First-principles data

* trigonal Zn4SSe3 [P3m1], (11-20) face, 3.9 Å film: HSE06 γ_surf 0.26 J m-2
* Ta2Mo3S5Se5 [P1]: r²SCAN+rVV10 a-axis length 3.311 Å, unit-cell parameter b 6.561 Å, cell length c 14.43 Å
* CaLa2CrO6 [R-3], Al substituting for Cr, 1 in 4: r2SCAN (remark: doubtful: the cells may differ in a second way, such as a distortion that only some of them made, so their differences needn't come from the stated change) DOS within ~0.4 eV of EF 0.191 states/eV per atom
* NbCoB2 [Pnma], (010) surface, 6.3 Å film: LDA (remark: doubtful: it includes the strain energy of another functional's geometry) γ_surf 3.89 J m-2
* orthorhombic Sc8Ru6CoRh intermetallic [Cmmm]: PET-OMat-S (machine-learned potential) bulk modulus K 134 GPa
* Y5Bi4Sb [Immm]: HLE17 DOS within ~0.4 eV of EF 0.133 states/eV per atom
* In4Al2P5Sb [P1], Si substituting for P (site 5 of 5), 1 in 10: HSE06 calculated HOMO-LUMO gap 0.000 eV
* rhombohedral Cu3Al4 intermetallic [R-3m]: PET-OMat-S (machine-learned potential) polycrystalline shear modulus in the Voigt-Reuss-Hill approximation 42.79 GPa, E_VRH 112.6 GPa, C11 143.1 GPa, C12 81.31 GPa, C13 63.10 GPa, C33 228.2 GPa
* Ir2Si [Fm-3m], As substituting for Si, 1 in 8: HSE06 DOS within ~0.4 eV of EF 0.572 states/eV per atom
* hexagonal Co3Si (cobalt silicide) [P63/mmc], Zn on the Si site, 1 in 6: PBEsol DOS within ~0.4 eV of EF 1.323 states/eV per atom, spin polarisation near the Fermi level -48.59 %, total spin moment per cell 18.67 μB, max. atomic spin moment ms 1.162 μB
* tetragonal Ti2Ge (titanium germanide) [I4/mcm], (101) face, 11.7 Å film: HISS (remark: doubtful: it includes the strain energy of another functional's geometry) γ_surf 2.07 J m-2
* Ag4TiTe4 [I-42m], Bi substituting for Ti, 1 in 4: r2SCAN ΔE_sub 3.25 eV